GaN(10-10) fully covered with Ga-NH2 and N-H groups (one NH2 per top Ga, one H per top N), Cl atom (bonded to Hf; accepting an H bond from N; one of 2 alike) of intact adsorbed HfCl4, coverage 1.01 × 10¹⁴ cm⁻² by r2SCAN ΔSCF on r2SCAN+rVV10 geometries (remark: its lab check passed, but had no case like this) -> Cl 2p3/2 BE (vs. E_vac of the adsorbate-free surface, one-point calibration to experiment) 202.73 eV
Ga-Zn-O in the amorphous phase (Ga:Zn at. ratio 5:1), O atom (bonded to 3 Ga; 3.21 Å from the defect) at interstitial H (charge -1; as a hydroxyl; nearest metals Ga at 2.3 Å, Ga at 2.3 Å, Zn at 3.0 Å, Ga at 3.0 Å and Ga at 3.1 Å) by r2SCAN meta-GGA (remark: not checked against measurements; a learned potential made the glass; the structure isn't a minimum in HSE06; metals trap two of the electrons; without the cell's charged background, about 0.2 eV higher per unit of positive charge; with the core hole its sign may differ) -> O 1s binding energy shift without final-state effects, relative to the O average in the defect-free film -0.16 eV, initial-state oxygen 1s core-electron binding energy minus that of the same atom without the defect -0.09 eV
InGaZnO4 in the amorphous state, O atom (bonded to 1 In and 2 Ga; 2.31 Å from the defect) at an O vacancy with one H 2.4 Å away (charge -1; as H on metal; the missing O was bonded to 3 In and 1 Ga; the metals nearest to the vacant site are Ga at 1.4 Å, In at 1.9 Å, In at 2.1 Å, In at 2.5 Å and Ga at 3.4 Å) by r2SCAN meta-GGA (remark: not checked against measurements; a learned potential made the glass; it may ionize in a larger cell; metals trap two of the electrons, and in HSE06 such forms are almost never as stable as charge +1; without the cell's charged background, about 0.2 eV higher per unit of positive charge; with the core hole its sign may differ) -> O 1s binding energy shift without final-state effects, relative to the O average in the defect-free film 0.35 eV, initial-state oxygen 1s core-electron binding energy minus that of the same atom without the defect -0.09 eV
upward diffusion of subsurface oxygen at the Si/Ti-terminated (0001) facet of Ti5Si3, initial state: most stable subsurface site down to 2.15 Å, final state: most stable surface site, 2.1 O atoms nm⁻² by rev-vdW-DF2 (remark: not checked against measurements) -> zero-point-exclusive overall barrier height 1.50 eV, zero-point energy correction to the barrier -0.01 eV, prefactor of the rate constant at 300 °C 5.6e+12 s⁻¹
gas-phase dissociative ionization e⁻ + BMe2(OPh) → BMe2⁺ + OPh + 2 e⁻ by r2SCAN-D4//ωB97X-D3(BJ) (remark: not checked against measurements) -> reaction threshold energy from thermochemistry at 0 K 10.82 eV
non-crystalline In–Ga–Zn oxide with [In]:[Ga]:[Zn] = 3:1:1, O atom (bonded to 1 In, 1 Ga and 2 Zn; 2.64 Å from the defect) at an O vacancy with one H 3.6 Å away (charge -1; as H on metal; the missing O was bonded to 3 In; the metals nearest to the vacant site are Ga at 1.7 Å, In at 1.7 Å, In at 2.3 Å, In at 3.1 Å and In at 3.1 Å) by HSE06 on r2SCAN geometries (remark: such values missed their lab check; a learned potential made the glass; it may ionize in a larger cell; metals trap two of the electrons, and in HSE06 such forms are almost never as stable as charge +1) -> oxygen-17 quadrupolar coupling C_Q 2.63 MHz
e + W(CO)5(THF) → W(CO)5⁻ + THF (dissociative attachment, gas phase), thf: tetrahydrofuran by B2GP-PLYP-D3(BJ)//ωB97X-D3(BJ) (remark: not checked against measurements) -> reaction threshold energy from thermochemistry at 0 K -0.71 eV
Al-substituted CdTe (F-43m, 6.25% Al occupancy on the Cd site, 9.0×10²⁰ cm⁻³), periodic doping, neutral charge state, lattice vectors held at pristine r2SCAN+rVV10 values, SOC off by TASK on r2SCAN geometries (remark: not checked against measurements) -> scattering potential of the dopant for conduction electrons (product of cell volume and r.m.s. matrix element, wave vector change 0.96 Å⁻¹, 1.06 eV from the band edge) 7 eV Å³
c-Si, (F_{i}–C_{i}) defect complex, total magnetic moment 1 μB for q = 0 and 0 μB for q = -1 by HISS (remark: from an extrapolated curve; such barriers missed their lab check, and real ones can be far lower) -> hole capture barrier Eb (classical, CCD, initial charge state q = -1) 2.19 eV
hydroxylated hexagonal La2O3(0001), with 10.0 OH per nm², N atom (in C8H24N4Ta; bonded to 2 C and Ta; accepting an H bond from O; one of 4 alike) of the adsorbed product of the step O-H* + Ta(NMe2)5 → O-Ta(NMe2)4* + HNMe2, coverage 0.83 per nm² by PBEsol ΔSCF on r2SCAN+rVV10 geometries (remark: not checked against measurements; one of several forms of this termination; the surface is metastable, as it has a lower form; the product may have lower forms; a little less sure, as it converged slowly) -> N 1s core-level shift vs. N bonded to 2 C and Ta in gas-phase Ta(NMe2)5, averaged over 5 such atoms -1.66 eV
one V atom on a free-standing GaSe monolayer missing one Se atom from its upper face by RPBE on r2SCAN+rVV10 geometries (remark: not checked against measurements; a trap on the path costs more to leave; from below, a trap on the path costs more to leave; assumes that the spin changes freely; leaving the opening costs more) -> energy barrier for penetration through the sheet from above, measured from the landing site 1.16 eV, through-sheet diffusion barrier from below, starting at the landing site 0.35 eV
As on Al's site near the interface of Al2O3 on cation-terminated In0.5Ga0.5As(001), 5.8 Å into the amorphous Al2O3 from interface 1, the upper cation-terminated (001) face of In0.5Ga0.5As against Al2O3, at a site bonded to 5 O by TASK (remark: one site in one model; includes a wider rearrangement of the stack; not converged with the cell's size; the same calculation in HSE06 missed its lab check) -> U_eff (q = +1) -2.58 eV
non-crystalline In–Ga–Zn oxide with [In]:[Ga]:[Zn] = 2:3:1, O atom (bonded to 1 In and 2 Ga; 2.72 Å from the defect) at an O vacancy (charge +2; the missing O was bonded to 2 Ga and 1 Zn; nearest metals Ga at 1.7 Å, Ga at 2.3 Å, Zn at 2.5 Å, Ga at 3.4 Å and Zn at 3.7 Å) by HSE06 on r2SCAN geometries (remark: such values missed their lab check; a learned potential made the glass; includes a lasting rearrangement of the glass) -> oxygen-17 quadrupolar coupling C_Q 4.17 MHz
one He atom on free-standing monolayer h-BN with a nearest-neighbour vacancy pair, at the TS for diffusion through the layer by RPBE-D3(0) on r2SCAN+rVV10 geometries -> size of the largest atomic magnetic moment antiparallel to the main moment, integrated over its PAW sphere 0.61 μ_B, maximum atomic magnetic moment, absolute value integrated over the PAW sphere 0.61 μ_B
Hf on Ru's site in amorphous Ru50Ti50, mean over sites by r2SCAN meta-GGA (remark: not checked against measurements; a learned potential made the glass) -> site-substitution energy against elemental bulk Hf and Ru 0.63 eV
amorphous In-Ga-Zn oxide (In:Ga:Zn = 1:3:2), O atom (bonded to 1 Ga and 2 Zn; 2.89 Å from the defect) at interstitial H (charge +1; as a hydroxyl; nearest metals Zn at 2.3 Å, Ga at 2.3 Å, Zn at 2.8 Å, Ga at 2.9 Å and Ga at 3.0 Å) by HSE06 on r2SCAN geometries (remark: such values missed their lab check; a learned potential made the glass; includes a lasting rearrangement of the glass) -> oxygen-17 quadrupolar coupling C_Q -2.81 MHz